Q: What does DFT (r2SCAN) give for orthorhombic Pt2Al in Pnma, no. 62 (DFT-r2SCAN optimised structure, b0 < a0 < c0)?
A: The G/A (ballistic) across (111) is 0.474 ×10¹⁵ S/m².

Q: What does LAK give for tetragonal RhSn4 in I41/acd, no. 142 (r2SCAN lattice parameters and atomic positions)?
A: The G/A (ballistic) across (001) is 0.238 ×10¹⁵ S/m², the G/A (ballistic) across (100) is 0.333 ×10¹⁵ S/m², the G/A (ballistic) across (110) is 0.351 ×10¹⁵ S/m², the G/A (ballistic) across (101) is 0.335 ×10¹⁵ S/m² and the G/A (ballistic) across (111) is 0.351 ×10¹⁵ S/m².

Q: What does hybrid DFT (HSE06) give for La3AlC in Pm-3m (r2SCAN structure)?
A: The G/A (ballistic) across (001) is 0.184 ×10¹⁵ S/m², the G/A (ballistic) across (110) is 0.179 ×10¹⁵ S/m² and the G/A (ballistic) across (111) is 0.182 ×10¹⁵ S/m².

Task: estimate the DFT (r2SCAN) result for ScRuSi in Pnma (r2SCAN structure, axes b < a < c).
Answer: G/A (ballistic) across (111) 0.607 ×10¹⁵ S/m²

Q: What does DFT (PBEsol) give for orthorhombic TiRhSi in Pnma, no. 62 (DFT-r2SCAN optimised structure, b0 < a0 < c0)?
A: The G/A (ballistic) across (001) is 0.542 ×10¹⁵ S/m², the G/A (ballistic) across (100) is 0.411 ×10¹⁵ S/m², the G/A (ballistic) across (010) is 0.504 ×10¹⁵ S/m², the G/A (ballistic) across (110) is 0.471 ×10¹⁵ S/m², the G/A (ballistic) across (101) is 0.489 ×10¹⁵ S/m² and the G/A (ballistic) across (011) is 0.521 ×10¹⁵ S/m².

Task: estimate the hybrid DFT (HSE06) result for orthorhombic CaMgPd in Pnma, no. 62 (DFT-r2SCAN optimised structure, b0 < a0 < c0).
Answer: G/A (ballistic) across (001) 0.429 ×10¹⁵ S/m², G/A (ballistic) across (100) 0.461 ×10¹⁵ S/m², G/A (ballistic) across (010) 0.476 ×10¹⁵ S/m², G/A (ballistic) across (110) 0.511 ×10¹⁵ S/m², G/A (ballistic) across (101) 0.448 ×10¹⁵ S/m² and G/A (ballistic) across (011) 0.485 ×10¹⁵ S/m²

Q: What does r2SCAN+SOC give for tetragonal TlCu4Se3 in P4/mmm, no. 123 (r2SCAN lattice parameters and atomic positions)?
A: The G/A (ballistic) across (001) is 0.100 ×10¹⁵ S/m², the G/A (ballistic) across (100) is 0.289 ×10¹⁵ S/m², the G/A (ballistic) across (110) is 0.280 ×10¹⁵ S/m², the G/A (ballistic) across (101) is 0.273 ×10¹⁵ S/m² and the G/A (ballistic) across (111) is 0.272 ×10¹⁵ S/m².

Task: estimate the hybrid DFT (HSE06) result for Pd3Pb2Te2 in Pmmn (r2SCAN structure, axes a < c < b).
Answer: G/A (ballistic) across (111) 0.212 ×10¹⁵ S/m²

Task: estimate the hybrid DFT (HSE06) result for hexagonal Ni2SbTe2 in P63/mmc, no. 194 (r2SCAN lattice parameters and atomic positions) (remark: without dispersion, so weakly bound layers or chains may lie too far apart).
Answer: G/A (ballistic) across (0001) 0.158 ×10¹⁵ S/m², G/A (ballistic) across (10-10) 0.403 ×10¹⁵ S/m², G/A (ballistic) across (11-20) 0.402 ×10¹⁵ S/m² and G/A (ballistic) across (10-11) 0.396 ×10¹⁵ S/m²

Task: estimate the r2SCAN+SOC result for cubic Y3GaC in Pm-3m, no. 221 (r2SCAN lattice parameters and atomic positions) (remark: its Fermi surface is small, so slight doping could change this greatly).
Answer: G/A (ballistic) across (001) 0.0259 ×10¹⁵ S/m², G/A (ballistic) across (110) 0.0238 ×10¹⁵ S/m² and G/A (ballistic) across (111) 0.0241 ×10¹⁵ S/m²

Q: What does LAK give for YRh3Si2 in P6/mmm (r2SCAN structure)?
A: The G/A (ballistic) across (0001) is 0.719 ×10¹⁵ S/m², the G/A (ballistic) across (10-10) is 0.251 ×10¹⁵ S/m², the G/A (ballistic) across (11-20) is 0.255 ×10¹⁵ S/m² and the G/A (ballistic) across (10-11) is 0.598 ×10¹⁵ S/m².

Task: estimate the DFT (r2SCAN) result for tetragonal ScZn12 in I4/mmm, no. 139 (r2SCAN lattice parameters and atomic positions).
Answer: G/A (ballistic) across (001) 0.603 ×10¹⁵ S/m², G/A (ballistic) across (100) 0.393 ×10¹⁵ S/m², G/A (ballistic) across (110) 0.412 ×10¹⁵ S/m², G/A (ballistic) across (101) 0.560 ×10¹⁵ S/m² and G/A (ballistic) across (111) 0.532 ×10¹⁵ S/m²

Task: estimate the hybrid DFT (HSE06) result for tetragonal ScCu2Si2 in I4/mmm, no. 139 (r2SCAN lattice parameters and atomic positions).
Answer: G/A (ballistic) across (001) 0.384 ×10¹⁵ S/m², G/A (ballistic) across (100) 0.415 ×10¹⁵ S/m², G/A (ballistic) across (110) 0.403 ×10¹⁵ S/m², G/A (ballistic) across (101) 0.414 ×10¹⁵ S/m² and G/A (ballistic) across (111) 0.401 ×10¹⁵ S/m²

Task: estimate the DFT (PBEsol) result for CaPd2Ge2 in I4/mmm (r2SCAN structure).
Answer: G/A (ballistic) across (001) 0.630 ×10¹⁵ S/m², G/A (ballistic) across (100) 0.675 ×10¹⁵ S/m², G/A (ballistic) across (110) 0.663 ×10¹⁵ S/m², G/A (ballistic) across (101) 0.681 ×10¹⁵ S/m² and G/A (ballistic) across (111) 0.679 ×10¹⁵ S/m²

Q: What does LAK give for YRuSi in Pnma (r2SCAN structure, axes b < a < c)?
A: The G/A (ballistic) across (111) is 0.482 ×10¹⁵ S/m².

Q: What does hybrid DFT (HSE06) give for YSn2 in Cmcm (r2SCAN structure, axes c < a < b)?
A: The G/A (ballistic) across (001) is 0.548 ×10¹⁵ S/m², the G/A (ballistic) across (100) is 0.451 ×10¹⁵ S/m², the G/A (ballistic) across (010) is 0.374 ×10¹⁵ S/m², the G/A (ballistic) across (110) is 0.448 ×10¹⁵ S/m², the G/A (ballistic) across (101) is 0.486 ×10¹⁵ S/m² and the G/A (ballistic) across (011) is 0.548 ×10¹⁵ S/m².